Simulation summary

DFT (PBEsol) gives Zr₆CoZn (#200) a density of states N(E) averaged over approximately EF ± 0.2 eV of 1.401 states/eV per atom.
HSE06@PBE gives dolomite CaMgC₂O₆ (#148) a calculated direct band gap of 7.728 eV.
PET-OMat-S (machine-learned potential) predicts that Cd₂NbC₂ (#44) has a softest optical mode frequency at q = 0 (negative if unstable) of -43.96 cm-1.
DFT (PBE) gives a two-dimensional crystal of ordered Zn₀.₅Cd₀.₅PS₃ (in-plane εxx = εyy = +2%) a hole effective mass mh* harmonically averaged over directions of 0.753 m0, a strain energy of 6.170 meV per atom and an average in-plane stress σ2D (+ tensile, − compressive) of 1.555 N/m.
DFT (PBE) gives TaSiC₂ (#186) a mean atomic volume of 12.4 Å3/atom.
DFT (PBE) gives ordered In₀.₅Al₀.₂₅Ga₀.₂₅P₀.₇₅As₀.₂₅ (#25) (at a pressure of 2 GPa) (remark: doubtful) a total (electronic + ionic) dielectric constant of 13.2.
BLYP+U predicts that Ba₂FeTeO₆ (#139) has a total magnetic moment per atom of 0.42 Bohr magnetons per atom.
HSE06+D3(BJ) predicts that BaHgPbSe3 (P-6) (at 2 GPa) has a calculated band gap of 0.00 eV.
DFT (r2SCAN) predicts that Na₂V₂B₂O₇ (#163) has a maximum local spin moment of 1.790 μ_B.
GLLB-SC predicts that ordered AlSe₀.₅S₀.₅ (#187) (+2.4% (0001) biaxial strain, out-of-plane dimension fixed) has a calculated band gap of 2.26 eV.
DFT (PBEsol) predicts that Ba₃ZrTi₂O₉ (#123) (ε_biax = +1.5% in the (100) plane) (remark: doubtful) has a hole effective mass mh* harmonically averaged over directions of 1.260 m0 and a strain energy of 6.366 meV per atom.
DFT (PBE) gives Sr₂Co₅B₄ (#69) a total magnetic moment per atom of 0.00 Bohr magnetons per atom.